tetragonal cesium silver fluoride Cs2AgF4(001) surface [I4/mmm], 14.4-Å-thick slab | optPBE-vdW (remark: doubtful: it includes the strain energy of another functional's geometry) | surface energy 0.23 J/m2
tetragonal barium manganese phosphide BaMnP(100) surface [P4/nmm], 9.4-Å-thick slab | HSE06 (remark: doubtful: it includes the strain energy of another functional's geometry) | surface energy 0.68 J/m2
hexagonal tantalum molybdenum chromium nitride Ta2MoCrN4(11-20) surface [P-6m2], 7.1-Å-thick slab | PBEsol | surface energy 2.72 J/m2
KPbF2Br [Cmcm], (110) surface, 10.8 Å film | HSE06 | surface energy 0.22 J/m2
rhombohedral titanium gallium nitride Ti2GaN(11-20) surface [R3m], 7.4-Å-thick slab | BEEF-vdW (remark: doubtful: it includes the strain energy of another functional's geometry) | surface energy 2.15 J/m2
orthorhombic AgCuAu2Sn2 intermetallic [Immm], (100) surface plane, 6.0-Å-thick slab | r2SCAN | surface energy 0.75 J/m2
tetragonal V5RhPt4 intermetallic [P4/mmm], (110) surface plane, 5.7-Å-thick slab | optB88-vdW (remark: doubtful: it includes the strain energy of another functional's geometry) | surface energy 2.75 J/m2
tetragonal Y2Au2Bi intermetallic [P4/mbm], (100) surface plane, 11.8-Å-thick slab | HSE12 (remark: doubtful: it includes the strain energy of another functional's geometry) | surface energy 1.10 J/m2
tetragonal MgTl2SiTe4(100) surface [I-42m], 12.5-Å-thick slab | PET-OMAD-S (machine-learned potential) | surface energy 0.17 J/m2
Ni2AuAgSn4 [C2/m], (010) surface, 4.1 Å film | r2SCAN | surface energy 0.86 J/m2
tetragonal CaY4Pt5 intermetallic [P4/mmm], (101) surface plane, 6.8-Å-thick slab | PET-OMAD-S (machine-learned potential) | surface energy 1.43 J/m2
tetragonal MnAu2Ag intermetallic [I-4m2], (100) surface plane, 8.0-Å-thick slab | LDA (remark: doubtful: it includes the strain energy of another functional's geometry) | surface energy 1.55 J/m2
orthorhombic Ru3GaAl2 intermetallic [Cmmm], (010) surface plane, 6.3-Å-thick slab | r2SCAN | surface energy 2.46 J/m2
tetragonal cadmium tin telluride CdSn3Te4(110) surface [P4/mmm], 12.4-Å-thick slab | HSE06 (remark: doubtful: it includes the strain energy of another functional's geometry) | surface energy 0.13 J/m2
monoclinic In5GaAs2Sb4(100) surface [C2], 6.7-Å-thick slab | HISS (remark: doubtful: it includes the strain energy of another functional's geometry) | surface energy 0.56 J/m2
NaCoNi2O6 [C2/m], (100) surface, 9.3 Å film | PBEsol | surface energy 1.31 J/m2
triclinic RbSb2Se4(001) surface [P-1], 9.3-Å-thick slab | PET-OMat-S (machine-learned potential) | surface energy 0.14 J/m2
rhombohedral MgPb3S2Se2(11-20) surface [R3m], 6.2-Å-thick slab | r2SCAN (remark: doubtful: it includes the strain energy of another functional's geometry) | surface energy 0.52 J/m2
tetragonal Zr4NbZn5 intermetallic [P4/mmm], (110) surface plane, 9.5-Å-thick slab | PET-MAD-S 1.6 (machine-learned potential) | surface energy 1.84 J/m2
hexagonal CaCuSn intermetallic [P-62m], (10-10) surface plane, 19.1-Å-thick slab | r²SCAN+D3(BJ) | surface energy 1.20 J/m2
orthorhombic thallium nickel oxide TlNiO3(100) surface [Pnma], 5.3-Å-thick slab | PBEsol | surface energy 0.92 J/m2
rhombohedral Fe4Co3 intermetallic [R-3m], (0001) surface plane, 11.3-Å-thick slab | PET-OMat-S (machine-learned potential) | surface energy 2.50 J/m2
TaNbN [P21/m], (010) surface, 9.3 Å film | LDA (remark: doubtful: it includes the strain energy of another functional's geometry) | surface energy 3.11 J/m2
InAl2P2As [Cm], (010) surface, 10.0 Å film | LAK (remark: doubtful: it includes the strain energy of another functional's geometry) | surface energy 0.88 J/m2